{"compound": "diamond (carbon)", "system": "(Vac_C + Al_C) complex, charge 0, spin 1/2, about Cs symmetry, nucleus: Al with 6 C at 1.98 to 2.06 Å, part of the defect, 2.06 Å from the atom with the most spin", "method": "HSE06", "quadrupole coupling constant CQ(²⁷Al) [MHz]": 5.00, "asymmetry parameter of the electric-field-gradient (EFG) tensor": 0.88, "spin density integrated over the atom's Voronoi cell [electrons]": 0.019, "local s-channel spin population (PAW-sphere projection) [electrons]": -0.009, "p-projected spin magnetization within the atom's PAW sphere [electrons]": -0.018, "d contribution to the site's PAW-sphere spin magnetisation [electrons]": 0.042}
{"compound": "m-zirconia", "system": "Ru_Zr center, charge +1, spin 3/2, about C1 symmetry, nucleus: O with 1 Ru at 2.04 Å and 3 Zr at 2.21 to 2.51 Å, 2.04 Å from the atom with the most spin", "method": "PBEsol on HSE06 geometries", "¹⁷O isotropic hyperfine coupling constant [MHz]": -2.23, "anisotropic ¹⁷O hyperfine coupling constant b (A∥ = a + 2b) [MHz]": 3.45, "nuclear quadrupole coupling constant of ¹⁷O [MHz]": -3.17, "spin density integrated over the atom's Voronoi cell [electrons]": 0.125}
{"compound": "an O vacancy near the interface of monoclinic HfO2(001) on amorphous SiO2", "system": "6.0 Å into the amorphous SiO2 from interface 1, total charge 0, reaction: Si-Si + HCl → Si-Cl + H-Si", "method": "r2SCAN", "remark": "one path at one site in one model; the reactants have a lower arrangement; not checked against measurements", "relative energy of the initial state (zero: separated neutral site and HCl gas molecule) [eV]": 0.23}
{"compound": "CuAu-I GaAlAs2", "system": "B_i center, ordered alloy", "method": "DD-RSH-CAM", "B–As nearest-neighbour bond length for charge 0 [Å]": 1.92}
{"compound": "fluorinated anatase TiO2(101), with 5.2 terminal F and 5.2 bridging F per nm², after adsorbing 1.7 HF per nm²", "system": "1.16 nm² surface cell", "method": "RPBE//r2SCAN+rVV10", "remark": "a rebuilt layer, which a real surface needn't reach", "ΔV_vac relative to the unmodified surface, referenced to the bulk-like potential in the slab interior [eV]": -0.80}
{"compound": "Ge on Ta's site in amorphous Ta75Si25", "system": "mean over sites", "method": "RPBE on r2SCAN geometries", "remark": "not checked against measurements; a learned potential made the glass; only 2 sites gave a value; sites were chosen for an easy hop of the host's atom", "defect-pair binding energy with a neighbouring V_Ta (positive: attractive, negative: repulsive) [eV]": -0.08, "migration barrier into a neighboring Ta vacancy [eV]": 0.51, "activation energy offset from tantalum self-diffusion by vacancy hopping (migration energy difference minus vacancy binding energy) [eV]": 0.16}
{"compound": "HF2⁻-induced rupture of the Ge–Ge bond in the model germanium cluster GeH(GeH3)(OH)-GeH3 in water with NH4⁺ present", "system": "3 additional explicit water molecules, 1 M preassociated etchant, direct pathway without adduct formation", "method": "PBE0-D3(BJ)/SMD//B3LYP-D4", "remark": "this method missed its lab check; the change with temperature is unreliable; a lower path may exist; ωB97M-V's barriers for Ge and SiGe are far above those from measured etch rates", "per-bond log10 TST rate (rate in s⁻¹) for 1 M preassociated etchant at T = 80 °C": -9.1}
{"compound": "perovskite-phase KTaO3 with Nb occupying 1 of the Ta sites in 8 formula units", "system": "R3m, stress-free", "method": "r2SCAN+rVV10", "remark": "not checked against measurements", "O weight at the valence band maximum (VBM)": 1, "Ta contribution to the conduction band minimum": 0.67, "Nb contribution to the conduction band minimum": 0.26, "O contribution to the conduction band minimum": 0.05}
{"compound": "the reaction N2O* → N2* + O* on Ir(111) precovered with 3.1 acac per nm²", "system": "1.61 nm² cell, acac: acetylacetonate", "method": "RPBE//rev-vdW-DF2", "remark": "the layer rearranges into a lower form than its reference; the layer has a lower arrangement that the search missed; the search may have missed a lower arrangement of the layer", "reverse Ea relative to isolated adsorbed products [eV]": 1.63}
{"compound": "AgSbP2S6 monolayer isostructural with monolayer CuInP2S6", "system": "high-symmetry nonpolar form, at the FE lattice parameters", "method": "r2SCAN", "remark": "not checked against measurements; it has no polar well", "total energy minus that of the polar form [meV per 10-atom cell]": -0.02}
{"compound": "amorphous SiO2 with 4.1 F per nm²", "system": "ligand transfer F* + In(CH3)3 → CH3* + InF(CH3)2, which hands CH3 to a top Si atom (originally bonded to 3 O and 1 F), 1.45 nm² cell", "method": "transition-state theory on ωB97M-V//r2SCAN+rVV10", "remark": "r2SCAN+rVV10 missed its lab check on barriers; one patch of a glass that a learned potential made; the surface is metastable, as it has a lower form", "lg(r/s⁻¹) per free surface site at 150 °C, starting from the gas at a pressure of 1 Torr": -9.3, "lg(r/s⁻¹) per free surface site at 250 °C, starting from the gas at a pressure of 1 Torr": -7.6, "lg(r/s⁻¹) per free surface site at 350 °C, starting from the gas at a pressure of 1 Torr": -6.4, "log10 of the kinetic constant in s⁻¹ for the adsorbed molecule passing over the barrier at 150 °C": -5.2, "log10 of the kinetic constant in s⁻¹ for the adsorbed molecule passing over the barrier at 250 °C": -2.1, "log10 of the kinetic constant in s⁻¹ for the adsorbed molecule passing over the barrier at 350 °C": 0.0}
{"compound": "aluminum phosphide", "space_group": "F-43m, No. 216", "system": "Mg_Al substitutional defect at a 30° Shockley partial with P core, Burgers vector 1/6⟨112⟩, line along ⟨110⟩, glide plane (111), core structure: glide set, with its core atoms paired along the line, one defect per 15.5 Å of line", "method": "r2SCAN", "distance between magnesium and its closest atom in the bulk, charge -1 [Å]": 2.48, "Lowdin charge of Mg, bulk defect in charge state -1 [e]": 1.45}
{"compound": "W replacing Ni at the (011) twin boundary in NiSi with the MnP structure", "system": "replacing the least crowded nickel atom, one solute atom for every 0.66 nm²", "method": "r2SCAN", "remark": "not checked against measurements", "bulk-to-segregation-site energy difference for the solute, substitutional in bulk NiSi as reference (negative = exothermic segregation) [eV]": -0.05}
{"compound": "InAl3As4", "space_group": "P-43m, No. 215", "system": "C_Al center, ordered alloy", "method": "HSE06", "C–As nearest-neighbour bond length for charge +1 [Å]": 2.10, "C displacement from the ideal lattice site, charge state +1 [Å]": 0.02, "C–As nearest-neighbour bond length for charge 0 [Å]": 2.15, "C displacement from the ideal lattice site, charge state 0 [Å]": 0.01, "C–As nearest-neighbour bond length for charge -1 [Å]": 2.21, "C displacement from the ideal lattice site, charge state -1 [Å]": 0.01}
{"compound": "reaction Pt(CH3)3(Cp)* → Pt(CH2)(CH3)2(Cp)* + H* on Si-terminated PtSi(011) (axes b < a < c) precovered with 3.8 CH3 per nm²", "system": "surface cell area 1.58 nm²", "method": "RPBE//rev-vdW-DF2", "apparent activation barrier, referenced to the gas-phase reactant [eV]": 1.98}
{"compound": "AlN(10-10), with one F on each top Al and one H on each top N", "system": "surface F atom (bonded to Al, and to Hf of the adsorbate; accepting an H bond from N; level with the adsorbate-free surface's top heavy atom; one of 2 alike) beside intact adsorbed Hf(NMe2)4, areal coverage of 1.08 per square nanometer", "method": "r2SCAN ΔSCF on r2SCAN+rVV10 geometries", "remark": "its lab check passed, but had no case like this", "EB(F 1s) (adsorbate-free surface E_vac = 0, calibrated to one experimental line) [eV]": 691.91}
{"compound": "bixbyite indium oxide", "system": "(Ti_In + N_O) complex, most favourable atomic arrangement for each defect charge", "method": "r2SCAN", "remark": "the supercell may bias an open shell's anisotropy; not checked against measurements", "minimum eigenvalue of the elastic dipole tensor P(q = +3), electron chemical potential at the VBM (positive for a defect that expands the host) [eV]": 1.3, "intermediate principal value of the elastic dipole tensor (positive = expansive) for charge state +3, Fermi level at the VBM [eV]": 3.3, "largest principal elastic dipole component, q = +3, Fermi level referenced to and set at the VBM (positive sign for lattice dilation) [eV]": 7.2}
{"compound": "SiClF2(ads) → SiClF(ads) + F(ads) on CoSi2(110) with mixed Co/Si termination", "method": "r2SCAN+rVV10//rev-vdW-DF2", "remark": "not checked against measurements", "ΔrE for separately adsorbed species [eV]": 0.29}
{"compound": "amorphous indium zinc oxide with an atomic In:Zn ratio of 2:1", "system": "O atom (bonded to 1 In and 3 Zn; 3.19 Å from the defect) at an O vacancy (charge +2; the missing O was bonded to 4 In; nearest metals In at 2.3 Å, In at 2.4 Å, In at 2.5 Å, In at 2.8 Å and Zn at 3.4 Å)", "method": "HSE06 on r2SCAN geometries", "remark": "such values missed their lab check; a learned potential made the glass", "electric quadrupole coupling constant C_Q of the O-17 nucleus [MHz]": -2.95}
{"compound": "single-layer SnSe2 stacked on polar single-layer CuBiP2Se6", "system": "(√3×√3)R30° on (1×1), polar layer strained to fit, with SnSe2 on its Cu-bearing face and its dipole pointing toward that face", "method": "r2SCAN+rVV10", "remark": "not checked against measurements", "computed Eg [eV]": 0.66}
{"compound": "extra Tl atom in fluorosilicate glass (SiOF) with 7% F", "system": "charge state +3, EF at midgap, averaged over the lowest-energy site of each cell", "method": "r2SCAN+rVV10 on r2SCAN geometries", "remark": "not checked against measurements; the glass is a bond-switching model", "dissolution energy relative to bulk Tl [eV]": 9.50, "insertion energy relative to an isolated Tl atom [eV]": 7.15}
{"compound": "cubic yttrium oxide", "system": "(H_i + Hf_Y) complex, charge +1, spin 1/2, on the Y site with 6 O at a mean 2.28 Å, about C1 symmetry, nucleus: O with 4 Y at 2.27 to 2.33 Å and 1 H at 2.38 Å, 2.38 Å from the atom with the most spin", "method": "r2SCAN on HSE06 geometries", "remark": "this charge is never the stable one; in a test radical the isotropic part was over 25% off the all-electron value", "¹⁷O isotropic hyperfine coupling constant [MHz]": -26.9, "anisotropic ¹⁷O hyperfine coupling constant b (A∥ = a + 2b) [MHz]": -16.4}
{"compound": "tetragonal (P42/nmc) HfO2 with La on 6.25% of the cation sites and V on 6.25% of the cation sites", "system": "stress-free, one quasi-random Hf28La2V2O64 cell", "method": "LDA", "remark": "not checked against measurements; the tetragonal cell is distorted, and is tetragonal only on average; the cell is held, and may deform if free", "average high-frequency dielectric constant ε∞": 5.34}
{"compound": "SiH2Cl on Si-terminated NbSi2(10-12) with 7.8 preadsorbed CH3 per nm²", "system": "surface cell area 1.53 nm²", "method": "rev-vdW-DF2", "remark": "this method missed its lab check on clean surfaces; the surface itself rearranges; the layer rearranges into a higher form than its reference, and a lower one may exist; may include a further rebuilding of the surface", "ΔEf (vs. SiH4(g), HCl(g), H2(g)) [eV]": -1.10, "E_ads − E_ads(clean surface), positive if weaker [eV]": 0.69}